ordered Sb2S1.5Te1.5 (space group No. 8) was studied in rSCAN, where its D(E) averaged from about 0.4 eV below to about 0.4 eV above EF equals 0.264 states/eV per atom.
Within GGA-PBE, Fe substituting for Ni (site 1 of 2) in PtNi3Si8 (space group P4/mmm) (1 in 6) is found to have a D(E) averaged from about 0.4 eV below to about 0.4 eV above EF of 0.250 states/eV per atom.
Substitutional Ga on the Ge site (Ga(Ge)) (site 6 of 7) in ordered Sn0.125Ge0.875 (space group No. 160) (1 in 28) was studied in LDA, where its D(E) averaged from about 0.4 eV below to about 0.4 eV above EF equals 0.103 states/eV per atom.
Within LDA, Ti2CoNiSi8 (space group Cmmm) is found to have a D(E) averaged from about 0.4 eV below to about 0.4 eV above EF of 0.385 states/eV per atom.
Substitutional Cu on the Au site (Cu(Au)) in AuCoSi2 (space group No. 31) (25% Cu) was studied in WC (remark: doubtful: the average over energy may be far from the value at the Fermi level itself, and can even change the other way), where its D(E) averaged from about 0.4 eV below to about 0.4 eV above EF equals 0.320 states/eV per atom.
B2 AlIr (space group No. 221) was studied in LAK (remark: doubtful), where its D(E) averaged from about 0.4 eV below to about 0.4 eV above EF equals 0.214 states/eV per atom.
MgP4Rh6 (space group No. 187) was studied in GGA-PBE, where its D(E) averaged from about 0.4 eV below to about 0.4 eV above EF equals 0.441 states/eV per atom.
Within LDA, Ga3PSb2 (space group No. 156) is found to have a D(E) averaged from about 0.4 eV below to about 0.4 eV above EF of 0.060 states/eV per atom.
Within GGA-PBEsol, Ga3Pt5 (space group No. 65) is found to have a D(E) averaged from about 0.4 eV below to about 0.4 eV above EF of 0.307 states/eV per atom.
Substitutional vanadium on the Ta site in C3NbTaTi (space group No. 156) (1 in 4) was studied in GGA-PBEsol, where its D(E) averaged from about 0.4 eV below to about 0.4 eV above EF equals 0.347 states/eV per atom.
Co4Fe5Pd (space group No. 123) was studied in SCAN, where its D(E) averaged from about 0.4 eV below to about 0.4 eV above EF equals 0.568 states/eV per atom, its spin polarization near EF equals -53.80 % and its highest spin moment of any atom equals 3.115 Bohr magnetons.
NbS2Se2Te4W3 (space group No. 6) was studied in optB88-vdW (remark: doubtful), where its D(E) averaged from about 0.4 eV below to about 0.4 eV above EF equals 0.305 states/eV per atom.
Within GGA-PBE, a neutral missing Zr atom (V(Zr)) in HfN3TiZr (space group No. 44) (30-atom cell) is found to have a D(E) averaged from about 0.4 eV below to about 0.4 eV above EF of 0.308 states/eV per atom.
Within GGA-PBEsol, substitutional Sn on the Al site (Sn(Al)) in antiperovskite AlCLa3 (1 in 8) is found to have a D(E) averaged from about 0.4 eV below to about 0.4 eV above EF of 0.742 states/eV per atom.
Substitutional Al on the Co site (Al(Co)) in ordered Co2Hf0.5Zr0.5Si2 (space group No. 123) (25% Al) was studied in r²SCAN, where its D(E) averaged from about 0.4 eV below to about 0.4 eV above EF equals 0.366 states/eV per atom.
Substitutional Ti on the Cr site (Ti(Cr)) in Cr2FeS4 (space group No. 141) (1 in 8) was studied in LDA, where its D(E) averaged from about 0.4 eV below to about 0.4 eV above EF equals 0.659 states/eV per atom, its spin polarization near EF equals 60.66 %, its net spin magnetization integrated over the cell equals 5.861 Bohr magnetons and its highest spin moment of any atom equals 2.751 Bohr magnetons.
BiFe2O6Ti (space group No. 146) was studied in WC (remark: not the ground state; doubtful), where its D(E) averaged from about 0.4 eV below to about 0.4 eV above EF equals 0.447 states/eV per atom and its spin polarization near EF equals -89.43 %.
Substitutional Zr on the Ti site (Zr(Ti)) in C3Hf2Ti (space group No. 164) (1 in 4) was studied in LAK, where its D(E) averaged from about 0.4 eV below to about 0.4 eV above EF equals 0.118 states/eV per atom.
Within GGA-PBEsol, B substituting for C in HfZr3CN3 (space group P3m1) (1 in 4) is found to have a D(E) averaged from about 0.4 eV below to about 0.4 eV above EF of 0.271 states/eV per atom.
delta-MoN (space group P63mc) was studied in GGA-PBE, where its D(E) averaged from about 0.4 eV below to about 0.4 eV above EF equals 0.400 states/eV per atom.
Within GGA-PBE, a neutral missing Pt atom (V(Pt)) in AlMo6Pt (space group No. 200) (32-atom cell) is found to have a D(E) averaged from about 0.4 eV below to about 0.4 eV above EF of 0.792 states/eV per atom.
Within r²SCAN+SOC, substitutional Zr on the Na site (Zr(Na)) in Cu2Na (space group No. 227) (1 in 8) is found to have a D(E) averaged from about 0.4 eV below to about 0.4 eV above EF of 0.363 states/eV per atom.
Substitutional Cu on the Ge site (Cu(Ge)) in GeMoSi (space group No. 107) (20% Cu) was studied in GGA-PBE, where its D(E) averaged from about 0.4 eV below to about 0.4 eV above EF equals 0.432 states/eV per atom.
ordered W0.5Mo0.5Si2 (space group No. 141) was studied in GGA-PBE, where its D(E) averaged from about 0.4 eV below to about 0.4 eV above EF equals 0.123 states/eV per atom.
Within GGA-PBEsol, Zr substituting for Nb in C11b NbSi2 (space group I4/mmm) (1 in 9) is found to have a D(E) averaged from about 0.4 eV below to about 0.4 eV above EF of 0.371 states/eV per atom.
Substitutional Y on the Hf site (Y(Hf)) in HfS3SeTa (space group No. 156) (1 in 4) was studied in optB88-vdW, where its D(E) averaged from about 0.4 eV below to about 0.4 eV above EF equals 0.349 states/eV per atom.
rock salt NZr was studied in r²SCAN, where its D(E) averaged from about 0.4 eV below to about 0.4 eV above EF equals 0.304 states/eV per atom.
Within AM05, a neutral Ti antisite on the Ga site (Ti(Ga)) in Ga3Hf3Ti2 (space group No. 193) (32-atom cell) (remark: doubtful: the average over energy may be far from the value at the Fermi level itself, and can even change the other way) is found to have a D(E) averaged from about 0.4 eV below to about 0.4 eV above EF of 0.907 states/eV per atom.
hexagonal GePd2 (space group No. 189) was studied in GGA-PBEsol, where its D(E) averaged from about 0.4 eV below to about 0.4 eV above EF equals 0.248 states/eV per atom.
Within LDA, ordered HfTe0.5Se1.5 (space group No. 164) is found to have a D(E) averaged from about 0.4 eV below to about 0.4 eV above EF of 0.181 states/eV per atom.
CdPbTe2 (space group No. 166) was studied in GGA-PBEsol (remark: doubtful), where its D(E) averaged from about 0.4 eV below to about 0.4 eV above EF equals 0.164 states/eV per atom.
FeSi-type AlPt was studied in GGA-PBEsol (remark: doubtful), where its D(E) averaged from about 0.4 eV below to about 0.4 eV above EF equals 0.166 states/eV per atom.